First-principles data

According to r2SCAN, CsFeTa2O7 (Pmc2_1) has a magnetization M of 0.00 μB per atom.